First-principles data

At the SOGGA level, a neutral vacancy on the arsenic sublattice (site 2 of 2) in monoclinic Ga5N2PAs2 (Cm) (30 atoms/cell) (remark: doubtful: the moment doesn't fit the electron count, so bands are partly filled on this k-mesh) shows a total magnetic moment per cell of 0.766 μB and a maximum local spin moment of 0.150 μB.
According to r2SCAN+rVV10, nitrogen replacing oxygen (next to 3 Sn) in monoclinic Mn2Sn3O8 (manganese tin oxide) (C2/m) (1 out of 16) has a total magnetic moment per cell of 19 μB and a maximum local spin moment of 4.241 μB.
According to r2SCAN+D3(BJ)-ATM, Bi substituting for V (site 2 of 2) in Mo2V2S3Se5 (Pm) (1 in 4) (remark: doubtful) has a total magnetic moment per cell of 2.35 μB.
At the SCAN+rVV10 level, magnesium replacing lithium (site 3 of 3) in monoclinic Li3TaO4 (lithium tantalum oxide) (P2/c) (1 out of 12) shows a total magnetic moment per cell of 1 μB and a maximum local spin moment of 0.214 μB.
According to vdW-DF2, Cd substituting for Cr in Rb2CrH5 (P4/mmm) (1 in 4) (remark: not the ground state) has a total magnetic moment per cell of 9.957 μB and a maximum local spin moment of 2.887 μB.
At the r2SCAN-L level, iridium replacing nickel (site 1 of 2) in rhombohedral Ni4ZnO8 (nickel zinc oxide) (R-3m) (1 out of 8) (remark: not the ground state; doubtful) shows a total magnetic moment per cell of 2.97 μB and a maximum local spin moment of 1.549 μB.
At the r2SCAN+D3(BJ)-ATM level, oxygen replacing fluorine (site 1 of 3) in monoclinic ZnVF5 (zinc vanadium fluoride) (C2/c) (x_O = 5%) shows a total magnetic moment per cell of 7 μB and a maximum local spin moment of 1.629 μB.
At the DFT (PBEsol) level, rhodium replacing copper in tetragonal Cu2ZnSnSe4 (copper zinc tin selenide) (I-42m) (x_Rh = 25%) (remark: doubtful) shows a total magnetic moment per cell of 0.153 μB and a maximum local spin moment of 0.072 μB.
According to DFT (r2SCAN), a neutral vacancy on the oxygen sublattice (site 3 of 4) in monoclinic Gd2Si2O7 (P2_1/c) (44 atoms/cell) has a total magnetic moment per cell of 56 μB and a maximum local spin moment of 6.923 μB.
At the DFT (PBEsol) level, hafnium replacing tellurium in β-TeO3 (1 out of 8) shows a total magnetic moment per cell of 2 μB and a maximum local spin moment of 0.133 μB.
According to DFT (r2SCAN), antimony replacing selenium (site 4 of 5) in monoclinic ordered Sn0.5Ge0.5S0.375Se0.625 (Pm) (1 out of 10) (remark: doubtful) has a total magnetic moment per cell of 0.001 μB and a maximum local spin moment of 0.000 μB.
According to DFT (r2SCAN), a neutral vacancy on the aluminum sublattice (site 6 of 7) in triclinic Al7P3As4 (P1) (28 atoms/cell) (remark: doubtful: the moment doesn't fit the electron count, so bands are partly filled on this k-mesh) has a total magnetic moment per cell of 2.331 μB and a maximum local spin moment of 0.321 μB.
According to TASK, vanadium replacing molybdenum in monoclinic Rb2MoO2S2 (C2/c) (1 out of 4) has a total magnetic moment per cell of 1.004 μB and a maximum local spin moment of 0.330 μB.
According to PBEsol+D3(BJ), a neutral vacancy on the rubidium sublattice (next to 4 Au and 2 I) in tetragonal Rb3AuI2 (rubidium gold iodide) (I4/mmm) (30 atoms/cell) has a total magnetic moment per cell of 1 μB and a maximum local spin moment of 0.199 μB.
According to vdW-DF-cx, lithium replacing zirconium (8-fold site) in tetragonal Zr3GeO8 (I-42m) (1 out of 6) has a total magnetic moment per cell of 3 μB and a maximum local spin moment of 0.488 μB.
At the DFT (PBEsol) level, S substituting for I in Rb3OI (P63/mmc) (1 in 6) shows a total magnetic moment per cell of 1 μB and a maximum local spin moment of 0.175 μB.